{"compound": "Zr2TiRh3", "space_group": "Immm", "system": "neutral Rh_i, relative to the pure elements, supercell of 36 atoms", "method": "r²SCAN", "remark": "doubtful: two programs disagree under PBEsol", "formation energy [eV]": 2.76}
{"compound": "Nb14WFe", "space_group": "P4/mmm", "system": "neutral Fe_Nb (site 1 of 5), relative to the pure elements, supercell of 32 atoms", "method": "r²SCAN+rVV10", "remark": "doubtful: it includes the strain energy of another functional's geometry", "formation energy [eV]": 0.88}
{"compound": "Ba3Ti2SnO9", "space_group": "P-3m1", "system": "neutral O_i, relative to the pure elements, supercell of 30 atoms", "method": "SevenNet-l3i5 (machine-learned potential)", "formation energy [eV]": 1.58}
{"compound": "Zr6PdSn2", "space_group": "P31m", "system": "neutral Sn interstitial, 27-atom cell, from the pure elements", "method": "LDA", "remark": "doubtful: it includes the strain energy of another functional's geometry", "formation energy [eV]": 0.28}
{"compound": "Nb2FeB2", "space_group": "P4/mbm", "system": "neutral B_i, relative to the pure elements, supercell of 30 atoms", "method": "HSE", "remark": "doubtful: it includes the strain energy of another functional's geometry", "formation energy [eV]": 1.82}
{"compound": "CuAl7", "space_group": "Fm-3m", "system": "neutral Vac_Al (next to 10 Al and 2 Cu), aluminum-rich, 64 atoms/cell", "method": "r²SCAN+D3(BJ)-ATM", "formation energy [eV]": 1.00}
{"compound": "Hf3Se4Te2", "space_group": "P3m1", "system": "neutral Te vacancy (site 2 of 2), 36-atom cell, from the pure elements", "method": "TM", "remark": "doubtful: it includes the strain energy of another functional's geometry", "formation energy [eV]": 3.37}
{"compound": "ordered Ga0.5Al0.5Sb", "space_group": "P-4m2", "system": "neutral Sb_Ga (site 2 of 2), relative to the pure elements, supercell of 48 atoms", "method": "HSE", "remark": "doubtful: it includes the strain energy of another functional's geometry", "formation energy [eV]": 2.34}